| Formula | Symmetry | Case | Functional | Remark | Highest zone-center phonon [cm-1] |
|---|---|---|---|---|---|
| Al4GaPt | P4/mmm | - | PBEsol | without LO-TO splitting | 330 |
| ordered Rb2S0.5Se0.5 | P4/mmm | -0.5% (001) biaxial strain | HSE06 | without LO-TO splitting | 158 |